Formula	System	Theory	Remark	Result
gaseous Mg(OH)2	name: dihydroxomagnesium	G0W0@ωB97X-D3(BJ)//ωB97X-D3(BJ)	-	ionisation energy of occupied level 1, counted from the highest, degenerate levels grouped 11.0 eV
gaseous TiF2(NH3)	name: amminedifluorotitanium	G0W0@ωB97X-D3(BJ)//ωB97X-D3(BJ)	not checked against measurements	ionisation energy of occupied level 1, counted from the highest, degenerate levels grouped 6.3 eV; ionisation energy of occupied level 2, counted from the highest, degenerate levels grouped 6.9 eV; ionisation energy of occupied level 3, counted from the highest, degenerate levels grouped 13.2 eV; ionisation energy of occupied level 4, counted from the highest, degenerate levels grouped 13.5 eV; ionisation energy of occupied level 5, counted from the highest, degenerate levels grouped 14.1 eV; ionisation energy of occupied level 6, counted from the highest, degenerate levels grouped 14.4 eV
gaseous SeHF	name: fluorohydridoselenium	G0W0@ωB97X-D3(BJ)//ωB97X-D3(BJ)	-	ionisation energy of occupied level 1, counted from the highest, degenerate levels grouped 9.9 eV; ionisation energy of occupied level 2, counted from the highest, degenerate levels grouped 13.3 eV; ionisation energy of occupied level 3, counted from the highest, degenerate levels grouped 15.7 eV; ionisation energy of occupied level 4, counted from the highest, degenerate levels grouped 15.8 eV; ionisation energy of occupied level 5, counted from the highest, degenerate levels grouped 16.7 eV
gaseous YH(OiPr)2	name: hydridodiisopropoxoyttrium	G0W0@ωB97X-D3(BJ)//ωB97X-D3(BJ)	not checked against measurements	ionisation energy of occupied level 1, counted from the highest, degenerate levels grouped 8.8 eV; ionisation energy of occupied level 2, counted from the highest, degenerate levels grouped 10.0 eV; ionisation energy of occupied level 3, counted from the highest, degenerate levels grouped 10.2 eV; ionisation energy of occupied level 4, counted from the highest, degenerate levels grouped 12.8 eV; ionisation energy of occupied level 5, counted from the highest, degenerate levels grouped 13.3 eV; ionisation energy of occupied level 6, counted from the highest, degenerate levels grouped 13.8 eV
gaseous Ni(N2)	name: (dinitrogen)nickel	G0W0@ωB97X-D3(BJ)//ωB97X-D3(BJ)	not checked against measurements	ionisation energy of occupied level 1, counted from the highest, degenerate levels grouped 6.9 eV; ionisation energy of occupied level 2, counted from the highest, degenerate levels grouped 7.0 eV; ionisation energy of occupied level 3, counted from the highest, degenerate levels grouped 7.4 eV; ionisation energy of occupied level 4, counted from the highest, degenerate levels grouped 15.4 eV; ionisation energy of occupied level 5, counted from the highest, degenerate levels grouped 16.0 eV; ionisation energy of occupied level 6, counted from the highest, degenerate levels grouped 19.7 eV
gaseous SiH(NH2)	name: amidohydridosilicon	G0W0@ωB97X-D3(BJ)//ωB97X-D3(BJ)	-	ionisation energy of occupied level 1, counted from the highest, degenerate levels grouped 8.9 eV; ionisation energy of occupied level 2, counted from the highest, degenerate levels grouped 11.1 eV; ionisation energy of occupied level 3, counted from the highest, degenerate levels grouped 13.1 eV; ionisation energy of occupied level 4, counted from the highest, degenerate levels grouped 17.3 eV; ionisation energy of occupied level 5, counted from the highest, degenerate levels grouped 17.5 eV
gaseous SeOF4	name: tetrafluorooxoselenium	G0W0@ωB97X-D3(BJ)//ωB97X-D3(BJ)	-	ionisation energy of occupied level 1, counted from the highest, degenerate levels grouped 13.5 eV; ionisation energy of occupied level 2, counted from the highest, degenerate levels grouped 14.1 eV; ionisation energy of occupied level 3, counted from the highest, degenerate levels grouped 15.9 eV; ionisation energy of occupied level 4, counted from the highest, degenerate levels grouped 16.0 eV; ionisation energy of occupied level 5, counted from the highest, degenerate levels grouped 16.5 eV; ionisation energy of occupied level 6, counted from the highest, degenerate levels grouped 17.8 eV
gaseous PMe3	name: trimethylphosphine	G0W0@ωB97X-D3(BJ)//ωB97X-D3(BJ)	-	ionisation energy of occupied level 1, counted from the highest, degenerate levels grouped 8.7 eV; ionisation energy of occupied level 2, counted from the highest, degenerate levels grouped 11.7 eV; ionisation energy of occupied level 3, counted from the highest, degenerate levels grouped 13.7 eV; ionisation energy of occupied level 4, counted from the highest, degenerate levels grouped 14.0 eV; ionisation energy of occupied level 5, counted from the highest, degenerate levels grouped 14.8 eV; ionisation energy of occupied level 6, counted from the highest, degenerate levels grouped 15.2 eV
gaseous Sc(NH2)	name: amidoscandium	G0W0@ωB97X-D3(BJ)//ωB97X-D3(BJ)	not checked against measurements	ionisation energy of occupied level 1, counted from the highest, degenerate levels grouped 6.1 eV; ionisation energy of occupied level 2, counted from the highest, degenerate levels grouped 6.1 eV; ionisation energy of occupied level 3, counted from the highest, degenerate levels grouped 9.6 eV; ionisation energy of occupied level 4, counted from the highest, degenerate levels grouped 12.6 eV; ionisation energy of occupied level 5, counted from the highest, degenerate levels grouped 15.9 eV; ionisation energy of occupied level 6, counted from the highest, degenerate levels grouped 25.4 eV
gaseous GeH2(OH)	name: dihydrido(hydroxo)germanium	G0W0@ωB97X-D3(BJ)//ωB97X-D3(BJ)	not checked against measurements	ionisation energy of occupied level 1, counted from the highest, degenerate levels grouped 8.6 eV; ionisation energy of occupied level 2, counted from the highest, degenerate levels grouped 11.8 eV; ionisation energy of occupied level 3, counted from the highest, degenerate levels grouped 12.2 eV; ionisation energy of occupied level 4, counted from the highest, degenerate levels grouped 13.0 eV; ionisation energy of occupied level 5, counted from the highest, degenerate levels grouped 13.4 eV; ionisation energy of occupied level 6, counted from the highest, degenerate levels grouped 15.8 eV
gaseous Be(OH)	name: hydroxoberyllium	G0W0@ωB97X-D3(BJ)//ωB97X-D3(BJ)	not checked against measurements	ionisation energy of occupied level 1, counted from the highest, degenerate levels grouped 8.4 eV; ionisation energy of occupied level 2, counted from the highest, degenerate levels grouped 12.6 eV; ionisation energy of occupied level 3, counted from the highest, degenerate levels grouped 13.0 eV; ionisation energy of occupied level 4, counted from the highest, degenerate levels grouped 18.1 eV; ionisation energy of occupied level 5, counted from the highest, degenerate levels grouped 30.9 eV
gaseous HfCl2I	name: dichloroiodohafnium	G0W0@ωB97X-D3(BJ)//ωB97X-D3(BJ)	not checked against measurements	ionisation energy of occupied level 1, counted from the highest, degenerate levels grouped 7.9 eV; ionisation energy of occupied level 2, counted from the highest, degenerate levels grouped 10.5 eV; ionisation energy of occupied level 3, counted from the highest, degenerate levels grouped 11.5 eV; ionisation energy of occupied level 4, counted from the highest, degenerate levels grouped 12.4 eV; ionisation energy of occupied level 5, counted from the highest, degenerate levels grouped 12.7 eV; ionisation energy of occupied level 6, counted from the highest, degenerate levels grouped 13.2 eV